Calculated properties

* Zn-Ti co-doped wurtzite GaN with 16.7% Zn and 16.7% Ti on the cation sites, (0001) thin film under +2% biaxial strain, one quasirandom Ga$_{32}$Zn$_8$Ti$_8$N$_{48}$ supercell: DFT-PBEsol (remark: not checked against measurements) longitudinal acoustic velocity along c (open circuit) 7.07 km s⁻¹
* wurtzite AlN with Y on 33.3% of the cation sites, (0001) film at -3% biaxial strain, one quasi-random Al32Y16N48 cell: r²SCAN+rVV10 (remark: not checked against measurements) longitudinal acoustic velocity along c (open circuit) 8.41 km s⁻¹
* La-substituted wurtzite GaN (4.17% cation-site substitution), zero external stress, random alloy modelled by one Ga$_{46}$La$_2$N$_{48}$ SQS: DFT-PBEsol (remark: not checked against measurements) longitudinal acoustic velocity along c (open circuit) 7.57 km s⁻¹
* wurtzite ZnO with Mg on 33.3% of the cation sites, (0001) film at +3% biaxial strain, one quasi-random Zn32Mg16O48 cell: r²SCAN+rVV10 (remark: not checked against measurements) longitudinal acoustic velocity along c (open circuit) 6.08 km s⁻¹
* Ga-substituted wurtzite AlN (33.3% cation-site substitution), zero external stress, random alloy modelled by one Al$_{32}$Ga$_{16}$N$_{48}$ SQS: DFT-r2SCAN longitudinal acoustic velocity along c (open circuit) 9.84 km s⁻¹
* wurtzite AlN with Mg on 25% of the cation sites and Hf on 25% of the cation sites, with the dopants confined to every second basal plane, stress-free, Al24Mg12Hf12N48 cell: r²SCAN+rVV10 longitudinal acoustic velocity along c (open circuit) 6.67 km s⁻¹
* wurtzite GaN with La on 33.3% of the cation sites, (0001) film at +2% biaxial strain, one quasi-random Ga32La16N48 cell: DFT (LDA) (remark: not checked against measurements) longitudinal acoustic velocity along c (open circuit) 5.61 km s⁻¹
* Zn-Sn co-doped wurtzite GaN with 8.33% Zn and 8.33% Sn on the cation sites, zero external stress, random alloy modelled by one Ga$_{40}$Zn$_4$Sn$_4$N$_{48}$ SQS: r²SCAN+rVV10 (remark: not checked against measurements) longitudinal acoustic velocity along c (open circuit) 7.75 km s⁻¹
* La-substituted wurtzite Al$_{0.67}$Sc$_{0.33}$N (8.33% cation-site substitution), zero external stress, random alloy modelled by one Al$_{28}$Sc$_{16}$La$_4$N$_{48}$ SQS: DFT-HSE06 longitudinal acoustic velocity along c (open circuit) 8.17 km s⁻¹
* La-substituted wurtzite GaN (8.33% cation-site substitution), zero external stress, random alloy modelled by one Ga$_{44}$La$_4$N$_{48}$ SQS: DFT-r2SCAN (remark: not checked against measurements) longitudinal acoustic velocity along c (open circuit) 7.42 km s⁻¹
* Zn-Ge co-doped wurtzite AlN with 16.7% Zn and 16.7% Ge on the cation sites, zero external stress, random alloy modelled by one Al$_{32}$Zn$_8$Ge$_8$N$_{48}$ SQS: DFT-HSE06 longitudinal acoustic velocity along c (open circuit) 9.59 km s⁻¹
* Sc-substituted wurtzite GaN (58.3% cation-site substitution), zero external stress, random alloy modelled by one Sc$_{28}$Ga$_{20}$N$_{48}$ SQS: DFT-r2SCAN (remark: not checked against measurements) longitudinal acoustic velocity along c (open circuit) 6.49 km s⁻¹
* wurtzite AlN with Be on 25% of the cation sites and Ge on 25% of the cation sites, stress-free, one quasi-random Al24Be12Ge12N48 cell: DFT-PBEsol longitudinal acoustic velocity along c (open circuit) 9.84 km s⁻¹
* Be-Zr co-doped wurtzite GaN with 8.33% Be and 8.33% Zr on the cation sites, zero external stress, random alloy modelled by one Ga$_{40}$Be$_4$Zr$_4$N$_{48}$ SQS: DFT-r2SCAN (remark: not checked against measurements) longitudinal acoustic velocity along c (open circuit) 7.74 km s⁻¹
* Mg-Hf co-doped wurtzite AlN with 8.33% Mg and 8.33% Hf on the cation sites, zero external stress, random alloy modelled by one Al$_{40}$Mg$_4$Hf$_4$N$_{48}$ SQS: DFT-HSE06 longitudinal acoustic velocity along c (open circuit) 9.13 km s⁻¹
* wurtzite GaN with Lu on 16.7% of the cation sites, (0001) film at -1% biaxial strain, one quasi-random Ga40Lu8N48 cell: r²SCAN+rVV10 (remark: not checked against measurements) longitudinal acoustic velocity along c (open circuit) 6.81 km s⁻¹